First-principles data

| formula | symmetry | theory | result |
|---|---|---|---|
| tungsten trifluoride | R3̄c | r2SCAN+U+rVV10 | theoretical band gap 3.61 eV |
| Zr₂SrKF₁₁ | Immm | r2SCAN | theoretical least direct gap 6.89 eV |